trigonal Th2AsON in P3m1 | r²SCAN | formation energy: -2.54 eV per atom